DFT results

crystal  symmetry  method  calculated band gap [eV]
La<sub>2</sub>Rh  P-3m1  hybrid DFT (HSE06)  0.00
VTa<sub>2</sub>  P-3m1  TASK  0.00
Pd<sub>2</sub>GaAl<sub>2</sub>  P-3m1  r2SCAN+D3(BJ)  0.00
Cs3Rb2AgSb2  R-3m  HISS  1.70
Fe<sub>2</sub>NiPd  Cmmm  PBEsol+DMFT  0.00
Sr2CuZnO4  P4/mmm  vdW-DF-cx  0.00
KZnSO<sub>4</sub>F  C2/c  DFT-PBEsol  4.12
Cu<sub>2</sub>InBSe<sub>4</sub>  I-4  M06-2X  4.61